1. OH-terminated amorphous InGaZnO4 (6.9 OH nm⁻²), C atom (in C10H14InO4; bonded to H and 2 C; one of 2 alike) of the adsorbed product of the step O-H* + In(acac)3 → O-In(acac)2* + Hacac, at a coverage of 0.86/nm²: HSE06 ΔSCF on r²SCAN+rVV10 geometries (remark: its lab check passed, but had no case like this; one small patch, and a learned potential made the glass; the surface is metastable, as it has a lower form; the product may have lower forms) C 1s core-level binding energy (CLBE, from the surface's pre-adsorption vacuum level, aligned to one measured peak) 288.87 eV
2. Ru(0001) (clean surface), C atom (bonded to 2 H and 2 C; one of 2 alike) of intact adsorbed trimethyl(pyrrolidino)silane, at a coverage of 0.99/nm²: PBEsol ΔSCF on r²SCAN+rVV10 geometries (remark: its lab check passed, but had no case like this; the hole is probably overscreened in this small cell) C 1s BE (vs. EF, one-point calibration to experiment) 285.27 eV
3. OH-terminated amorphous Al2O3 (7.2 OH nm⁻²), C atom (in a molecule with no bond to the surface; bonded to 3 H and Si; C-Si 1.84 Å) of intact adsorbed SiMe3Cl, at a coverage of 0.90/nm²: PBEsol ΔSCF on r²SCAN+rVV10 geometries (remark: its lab check passed, but had no case like this; one small patch, and a learned potential made the glass; the surface is metastable, as it has a lower form; at best metastable, as a reacted form is lower) C 1s core-level binding energy (CLBE, from the surface's pre-adsorption vacuum level, aligned to one measured peak) 288.53 eV
4. hydroxylated α-cristobalite SiO2(101) (single silanols, 4.9 OH/nm²), C atom (in a molecule with no bond to the surface; bonded to 2 H, O and C) of intact adsorbed BuOH, at a coverage of 0.61/nm²: r²SCAN ΔSCF on r²SCAN+rVV10 geometries (remark: its lab check passed, but had no case like this) C 1s core-level binding energy (CLBE, from the surface's pre-adsorption vacuum level, aligned to one measured peak) 292.27 eV
5. clean CoSi2(111) with the surface stacking sequence Si/Co/Si, C atom (bonded to 2 H, C and Al; one of 2 alike) of intact adsorbed AlEt3, at a coverage of 0.91/nm²: r²SCAN ΔSCF on r²SCAN+rVV10 geometries (remark: its lab check passed, but had no case like this; at best metastable, as a reacted form is lower) C 1s BE (vs. EF, one-point calibration to experiment) 282.78 eV
6. hydroxylated (-111) face of monoclinic-phase HfO2 bearing 2.3 terminal and 2.3 bridging OH groups per square nanometer, C atom (in C11H13Hf; bonded to 3 H and Hf) of the adsorbed product of the step O-H* + HfCp2Me2 → O-Hf(C5H5)2Me* + CH4, at a coverage of 0.76/nm²: PBEsol ΔSCF on r²SCAN+rVV10 geometries (remark: its lab check passed, but had no case like this; the product may have lower forms) C 1s core-level binding energy (CLBE, from the surface's pre-adsorption vacuum level, aligned to one measured peak) 288.19 eV
7. bare (010) surface of NiSi (space group Pnma, b < a and b < c), C atom (in CF2; bonded to 2 F, and to 2 Si of the surface) of reacted CF3 (split into CF2 (on Si) and F (on Si)), at a coverage of 0.89/nm²: RPBE ΔSCF on r²SCAN+rVV10 geometries (remark: its lab check passed, but had no case like this; the thin slab distorts; the surface is metastable, as it has a lower form; other products may be lower) C 1s BE (vs. EF, one-point calibration to experiment) 286.84 eV
8. adsorbate-free Si(100) with buckled Si-Si dimers in a p(2×2) arrangement, C atom (in C6H18N3Sn; bonded to 3 H and N; one of 6 alike) of reacted Sn(NMe2)4 (split into C6H18N3Sn (on Si) and C2H6N (on Si)), at a coverage of 0.85/nm²: r²SCAN ΔSCF on r²SCAN+rVV10 geometries (remark: its lab check passed, but had no case like this; other products may be lower) C 1s core-level binding energy (CLBE, from the surface's pre-adsorption vacuum level, aligned to one measured peak) 290.84 eV